Simulation summary

| Compound | Space group | Functional | Result |
|---|---|---|---|
| Mg2ScPaN4 | P2/m | r2SCAN meta-GGA | electron m* (∥ b) 0.70 m0; electron effective mass m_e* at 7° from the (001) normal 1.5 m0; m_e* (7° from [100]) 7.7 m0 |
| SnPt4La2Si3 | P-4m2 | r2SCAN meta-GGA | volume-normalised absorption cross-section of a small spherical particle in water over 400–700 nm 22 μm²/μm³; volume-normalised absorption cross-section of a small spherical particle in water over 700–1350 nm 7.1 μm²/μm³ |
| C20H16N4O16Yb2 | P-1 | r²SCAN+rVV10 | average volume of nitrogen atoms by Bader partitioning 14.8 Å3; average volume of hydrogen atoms by Bader partitioning 3.7 Å3; average volume of ytterbium atoms by Bader partitioning 11.9 Å3; average volume of carbon atoms by Bader partitioning 8.2 Å3; average volume of oxygen atoms by Bader partitioning 15.1 Å3 |
| Pa2CmO6 | P-3m1 | r2SCAN meta-GGA | average QTAIM charge of Pa 2.85 e; mean net atomic charge of curium from Bader analysis 2.16 e; average QTAIM charge of O -1.31 e |
| La4P2SeCl | P2/m | r²SCAN+rVV10 | principal component of the electric field gradient at the selenium site 2.28 ×10²¹ V/m²; quadrupole asymmetry parameter for selenium 0.95; principal component of the electric field gradient at the chlorine site 0.48 ×10²¹ V/m²; quadrupole asymmetry parameter for chlorine 0.29; magnitude of e²qQ/h at the Cl site 0.946 MHz; highest pure quadrupole resonance frequency of chlorine 0.480 MHz |
| La3B4 | Immm | r2SCAN meta-GGA | Re(ε) at 633 nm -5.0; ε_2 at 633 nm 11 |
| Ga5Pd2La4 | P2/m | r2SCAN meta-GGA | volume 24.1 Å^3/atom |
| Ba2SrPt2 | C2/m | r2SCAN meta-GGA | volume-normalised absorption cross-section of a small spherical particle in water over 400–700 nm 18 μm²/μm³; volume-normalised absorption cross-section of a small spherical particle in water over 700–1350 nm 11 μm²/μm³ |